Simulation summary

Formula, Space group, Method, Energy of formation [eV/atom], lab value
tetragonal NaNbO3, I4/mcm, r2SCAN meta-GGA, -2.7, NaNbO3 (Pbcm): formation enthalpy -1315.9 kJ/mol (298 K)